Calculated properties

Within DFT-LDA, AuSbTe2 in P3m1 is found to have a formation energy from the elements of 0.2 eV atom⁻¹. Ge$_2$BiGaSe$_5$ in P3m1, trigonal was studied in rev-vdW-DF2, where its formation energy from the elements equals -0.3 eV atom⁻¹. CdZnC$_2$O$_6$ in R-3, rhombohedral was studied in WC (remark: doubtful: it includes the strain energy of another functional's geometry), where its formation energy from the elements equals -1.4 eV atom⁻¹. Within GGA-PBEsol, V$_2$Ni in Fm-3m, cubic is found to have a formation energy from the elements of 0.5 eV atom⁻¹. Within SevenNet-l3i5 (machine-learned potential), ZrSiO$_4$ in P-3m1, trigonal is found to have a formation energy from the elements of -2.8 eV atom⁻¹. Measurements on ZrSiO4 (phase not stated) find a formation enthalpy of -484 kcal/mol (298 K). Within PBE+D3(BJ), Hf2Pd3AlCl2 in I-4m2 is found to have a formation energy from the elements of -0.9 eV atom⁻¹. AlGa$_3$P$_3$Sb in Pmm2, orthorhombic was studied in GGA-PBE, where its formation energy from the elements equals -0.4 eV atom⁻¹. Within WC, Zn$_3$CaO$_4$ in Amm2, orthorhombic (remark: doubtful: it includes the strain energy of another functional's geometry) is found to have a formation energy from the elements of -1.7 eV atom⁻¹. Within GGA-PBE, Ho2Co4Cu2P5 in I4/mmm is found to have a formation energy from the elements of -0.8 eV atom⁻¹. Al$_2$O$_3$ in R3m, rhombohedral was studied in LAK (remark: doubtful: it includes the strain energy of another functional's geometry), where its formation energy from the elements equals -3.2 eV atom⁻¹. Measurements on Al2O3 (phase not stated) find a formation enthalpy of -1676 kJ/mol (298.15 K). LaKH$_2$ in P-3m1, trigonal was studied in GGA-PBEsol, where its formation energy from the elements equals -0.2 eV atom⁻¹. Ge2Ti2Te5 in P-3m1 was studied in r2SCAN+rVV10 (remark: doubtful: it includes the strain energy of another functional's geometry), where its formation energy from the elements equals -0.4 eV atom⁻¹. PbGeSe$_3$ in Cm, monoclinic was studied in PBEsol+D3(BJ) (remark: doubtful: it includes the strain energy of another functional's geometry), where its formation energy from the elements equals -0.2 eV atom⁻¹. Within r2SCAN meta-GGA, cubic RuCaO$_3$ in Pm-3m, cubic is found to have a formation energy from the elements of -1.9 eV atom⁻¹. Within DFT-LDA, BaPbZr2O6 in Cmmm is found to have a formation energy from the elements of -3.2 eV atom⁻¹. TiVSi4 in Amm2 was studied in MS2 (remark: doubtful: it includes the strain energy of another functional's geometry), where its formation energy from the elements equals -0.3 eV atom⁻¹. B$_2$NSb in R3m, rhombohedral was studied in BLYP (remark: doubtful: it includes the strain energy of another functional's geometry), where its formation energy from the elements equals 0.7 eV atom⁻¹. Within SevenNet-0 (machine-learned potential), cubic Ti$_2$C is found to have a formation energy from the elements of -0.7 eV atom⁻¹. PtCuSn2 in P-3m1 was studied in GGA-PBEsol, where its formation energy from the elements equals -0.4 eV atom⁻¹. Within PET-MAD-S 1.6 (machine-learned potential), InBAsP in R3m, rhombohedral is found to have a formation energy from the elements of 0.2 eV atom⁻¹. Ga4P2AsSb in Pmm2 was studied in GGA-PBEsol, where its formation energy from the elements equals -0.3 eV atom⁻¹. AgNiAsCl in R3m was studied in GGA-PBE, where its formation energy from the elements equals -0.1 eV atom⁻¹. Within GGA-PBEsol, Pb3Si5 in Cm is found to have a formation energy from the elements of 0.3 eV atom⁻¹. Within PET-OMat-S+D3(BJ) (machine-learned potential), AlGa$_2$In$_3$P$_6$ in P3m1, trigonal is found to have a formation energy from the elements of -0.3 eV atom⁻¹.